r2SCAN predicts that SnSSe (P3m1) (P3m1 chemical order, 10% hetero-pairs) (remark: doubtful: it includes the strain energy of another functional's geometry) has a formation energy per atom of -0.45 eV/atom. LAK gives AlIn<sub>3</sub>P<sub>2</sub>As<sub>2</sub> (Pmm2) a formation energy per atom of -0.49 eV/atom. r2SCAN predicts that Cd5Se4Te (I-4m2) has a formation energy per atom of -0.71 eV/atom. PBEsol gives Hf<sub>2</sub>N<sub>2</sub>O (Cc) (remark: doubtful: two programs disagree under PBEsol) a formation energy per atom of -2.32 eV/atom. PET-OMat-S (machine-learned potential) predicts that LiNa<sub>2</sub>Te<sub>3</sub> (Cmcm) has a formation energy per atom of -0.69 eV/atom. PBE gives HgLi<sub>4</sub>GeO<sub>4</sub> (C2/m) a formation energy per atom of -1.28 eV/atom. PBE gives Li5Ni9As7 (P-6) a formation energy per atom of -0.48 eV/atom. LDA predicts that HfSc<sub>2</sub>BaO<sub>6</sub> (R32) (remark: doubtful: it includes the strain energy of another functional's geometry) has a formation energy per atom of -3.50 eV/atom. PBEsol predicts that In2AlGaAs3Sb (Amm2) (Amm2 order with 100% unlike pairs) has a formation energy per atom of -0.21 eV/atom. PET-OMAD-S (machine-learned potential) predicts that AlGa<sub>2</sub>InP<sub>4</sub> (Pm) has a formation energy per atom of -0.37 eV/atom. PBE predicts that GeHf<sub>5</sub>N<sub>8</sub> (Pm) has a formation energy per atom of -1.19 eV/atom. PBEsol gives SrGeTi<sub>2</sub>O<sub>6</sub> (P4mm) a formation energy per atom of -2.78 eV/atom.